Calculated properties

Task: estimate the HSE06 result for trigonal Ir2Ni (No. 164) (+2% uniaxial strain along [11-20], other dimensions held).
Answer: lowest optical-branch frequency at the BZ center (negative for an imaginary mode) 89.83 cm^-1

Q: What does SevenNet-l3i5 (machine-learned potential) give for rhombohedral As5B2Ga3 (No. 160)?
A: The lowest optical-branch frequency at the BZ center (negative for an imaginary mode) is 41.95 cm^-1.

Q: What does PET-MAD-S 1.6 (machine-learned potential) give for Zn7S5Te2 (R3m)?
A: The lowest optical-branch frequency at the BZ center (negative for an imaginary mode) is 30.27 cm^-1, the mean κ_lat (T = 300 K) is 10.99 W/(m·K), the κ_L perpendicular to c at 300 K is 12.02 W/(m·K), the lattice thermal conductivity in the c direction at 300 K is 8.936 W/(m·K) and the direction-averaged lattice contribution to the thermal conductivity at 300 K with every element isotopically pure is 11.43 W/(m·K).

Q: What does PET-OMat-S (machine-learned potential) give for orthorhombic AuPZr2 (No. 38)?
A: The lowest optical-branch frequency at the BZ center (negative for an imaginary mode) is 83.45 cm^-1.

Task: estimate the HSE12s result for Pd2RhIn3 (P-3m1).
Answer: lowest optical-branch frequency at the BZ center (negative for an imaginary mode) 72.97 cm^-1

Task: estimate the GGA-PBEsol result for rhombohedral AlGa3N3P (No. 160).
Answer: lowest optical-branch frequency at the BZ center (negative for an imaginary mode) 149.7 cm^-1

Task: estimate the HSE06+D3 result for monoclinic InS3Sc (No. 11) (+1.5% uniaxial strain along [010], other dimensions held).
Answer: lowest optical-branch frequency at the BZ center (negative for an imaginary mode) 30.23 cm^-1

Task: estimate the GGA-PBEsol result for Y2AlInO6 (Cm) (-3% biaxial strain in the (100) plane).
Answer: lowest optical-branch frequency at the BZ center (negative for an imaginary mode) 86.48 cm^-1

Q: What does r²SCAN give for monoclinic Ge3Si2Sn (No. 8) (-2% biaxial strain in the (001) plane)?
A: The lowest optical-branch frequency at the BZ center (negative for an imaginary mode) is 68.27 cm^-1.

Q: What does GGA-PBEsol give for tetragonal LiNSr2Te (No. 123)?
A: The lowest optical-branch frequency at the BZ center (negative for an imaginary mode) is 79.99 cm^-1.

Q: What does rVV10 give for hexagonal PtSn (No. 194) (on the lattice of TiSn)?
A: The lowest optical-branch frequency at the BZ center (negative for an imaginary mode) is 38.81 cm^-1.

Task: estimate the HSE06 result for SrLu2S2H4 (I4/mmm).
Answer: lowest optical-branch frequency at the BZ center (negative for an imaginary mode) 70.46 cm^-1